CuInGaTe4 (P222) / r²SCAN / mean atomic volume: 31.4 Å³ per atom